| compound | symmetry | theory | result |
|---|---|---|---|
| SrNdAl$_3$O$_7$ | Cmm2 | r²SCAN shifted to the HSE06 gap | refractive index at 589 nm (along a) 1.76; refractive index at 589 nm (along b) 1.72; refractive index at 589 nm (along c) 1.74 |
| NiIr$_4$ZnGa$_2$ | P4/mmm | DFT-r2SCAN | site moments (Ni) 1.15 μB; site moments (Ir) 0.24 μB |
| Ga$_2$GeO$_4$F$_2$ | Pnma | DFT-r2SCAN | nearest neighbours (Ge–O) 1.76 Å; nearest neighbours (Ga–F) 1.91 Å |
| Y$_6$BiSb$_3$Se$_2$ | C2/m | r²SCAN+rVV10 | mean Bader basin volume (Y) 16.7 Å³; mean Bader basin volume (Bi) 42.0 Å³; mean Bader basin volume (Sb) 41.0 Å³; mean Bader basin volume (Se) 34.5 Å³ |